When interstitial H in amorphous In-Ga-Mg oxide (In:Ga:Mg = 1:1:1) is calculated with HSE06 (relaxed in HSE06) (remark: a learned potential made the glass; not checked against measurements; only 9 of 18 sites gave a value; a larger cell would probably lower r2SCAN's barrier at some sites), the site-to-site standard deviation of the minimum single-hop barrier from metal-bound H to a hydroxyl, q = -1 is 0.56 eV.
We ran r²SCAN on r²SCAN+rVV10 geometries on a surface Ga atom (bonded to 3 N, and to Cl of the adsorbate; 1.6 Å below the adsorbate-free surface's top heavy atom) beside reacted SiMe3Cl (split into C3H9FSi (with F from the slab, with no bond to the surface) and Cl (on Ga)) on GaN(10-10), with one F on each top Ga and one H on each top N (coverage 1.01 per nm²) (remark: other products may be lower) and found that its ground-state partial charge on Ga from Bader analysis is 1.62 e and its Bader charge on Ga in the core-hole state, including the charge of the hole is 1.94 e.
We ran CCSD(T)//ωB97X-D3(BJ) on the gas-phase dissociative electron attachment e⁻ + HfCl3(NSi2H6) → HfCl2(NSi2H6) + Cl⁻ (remark: not checked against measurements) and found that its reaction threshold energy from thermochemistry at 0 K is 1.74 eV.
When the reaction O-AlBr2* + H2O → O-AlBr(OH)* + HBr (co-reactant's ligand exchange; following O-H* + AlBr3 → O-AlBr2* + HBr; the grafted Al is bonded to one O and one OH of the surface) on α-cristobalite SiO2(101) with 4.9 single silanols per nm² (1.63 nm² cell) is calculated with HSE06-D3(BJ)//r²SCAN+rVV10 with a ωB97M-V cluster correction (remark: not checked against measurements; includes a rearrangement of the surface), the reactant adsorption energy (negative if bound) is -1.05 eV.